Simulation summary

HfFePd$_{6}$ (space group No. 194), neutral missing Hf atom (v$_\text{Hf}$), simulation box of 32 atoms
functional: DFT-r2SCAN
DOS near E$_{F}$ (about ±0.4 eV): 0.664 states/eV per atom
near-E$_{F}$ spin polarization: -17.88 %
total spin moment per cell: 17.06 Bohr magnetons
maximum atom-resolved spin moment: 3.648 Bohr magnetons